r²SCAN run on Mg₁₂InGa₆ [No. 148] finished: nearest neighbours (Mg–Ga) = 2.89 Å, nearest neighbours (Mg–In) = 3.11 Å
r²SCAN run on Y₄BiSeS₂ [No. 10] finished: nearest neighbours (Y–S) = 2.74 Å, nearest neighbours (Y–Se) = 2.98 Å, nearest neighbours (Y–Bi) = 3.05 Å
r²SCAN run on Mg₃CoRh₂Sn₃ [No. 189] finished: nearest neighbours (Co–Sn) = 2.63 Å, nearest neighbours (Rh–Sn) = 2.72 Å, nearest neighbours (Mg–Rh) = 2.83 Å
r²SCAN run on Sc₃Rh₂In [No. 123] finished: nearest neighbours (Sc–Rh) = 2.76 Å, nearest neighbours (In–In) = 3.17 Å
r2SCAN+rVV10 run on Gd₅Bi₃ [No. 62] finished: nearest neighbours (Gd–Bi) = 3.10 Å
r²SCAN run on NaRuF₅ [No. 15] finished: nearest neighbours (Ru–F) = 1.86 Å, nearest neighbours (Na–F) = 2.26 Å
r²SCAN run on MgMo4Rh5 [P4/mmm] finished: nearest neighbours (Mo–Rh) = 2.66 Å, nearest neighbours (Mg–Rh) = 2.74 Å
r²SCAN run on Ti2PdPtIn2 [P-6m2] finished: nearest neighbours (Pd–In) = 2.66 Å, nearest neighbours (Pt–In) = 2.66 Å, nearest neighbours (Ti–Ti) = 2.75 Å
r²SCAN run on K₃Sr₂OsO₆ [No. 12] finished: nearest neighbours (Os–O) = 2.02 Å, nearest neighbours (Sr–O) = 2.49 Å, nearest neighbours (K–O) = 2.64 Å
r²SCAN run on Ni₂CoSe₂ [No. 72] finished: nearest neighbours (Co–Se) = 2.30 Å, nearest neighbours (Ni–Se) = 2.30 Å
r2SCAN+rVV10 run on In(NH₃)₃Cl₃ [No. 2] finished: nearest neighbours (N–H) = 1.02 Å, nearest neighbours (In–N) = 2.22 Å, nearest neighbours (H–Cl) = 2.32 Å
r2SCAN+rVV10 run on Tl2TiI4Br2 [C2/m] finished: nearest neighbours (Ti–Br) = 2.47 Å, nearest neighbours (Ti–I) = 2.76 Å, nearest neighbours (Tl–Br) = 3.39 Å
r²SCAN run on Hf₃CuGa₃ [No. 12] finished: nearest neighbours (Cu–Ga) = 2.36 Å, nearest neighbours (Ga–Ga) = 2.48 Å, nearest neighbours (Hf–Ga) = 2.74 Å
r²SCAN run on CaCuAs₂ [No. 63] finished: nearest neighbours (Cu–As) = 2.38 Å, nearest neighbours (Ca–As) = 3.08 Å
r²SCAN run on stibiotantalite (TaSbO₄) finished: nearest neighbours (Ta–O) = 1.88 Å, nearest neighbours (Sb–O) = 2.02 Å
r²SCAN run on Ag₂CuInSe₄ [No. 121] finished: nearest neighbours (Cu–Se) = 2.41 Å, nearest neighbours (In–Se) = 2.62 Å, nearest neighbours (Ag–Se) = 2.66 Å